Simulation summary

We ran r2SCAN+U on MgO10V4 (space group P-1, No. 2) and found that its G is 51 GPa and its elastic modulus (E) is 125 GPa.
We ran r²SCAN on hexagonal La2O3 (space group P-3m1, No. 164) and found that its G is 43 GPa and its elastic modulus (E) is 115 GPa.
When Ga2Mn (space group P-1, No. 2) is calculated with r²SCAN, the G is 26 GPa and the elastic modulus (E) is 69 GPa.
When La4NiRh3 (space group Pmm2, No. 25) is calculated with r²SCAN, the G is 19 GPa and the elastic modulus (E) is 51 GPa.
When InAsS (space group Pnma) is calculated with r2SCAN+rVV10, the G is 13 GPa and the elastic modulus (E) is 34 GPa.
We ran r2SCAN+U on Cu2MoO5 (space group C2/m, No. 12) and found that its G is 23 GPa and its elastic modulus (E) is 62 GPa.
When AlFe3Pt4 (space group P4/mmm, No. 123) is calculated with r²SCAN, the G is 88 GPa and the elastic modulus (E) is 231 GPa.
We ran r²SCAN on Ba2O6SbSc (space group Fm-3m, No. 225) and found that its G is 101 GPa and its elastic modulus (E) is 248 GPa.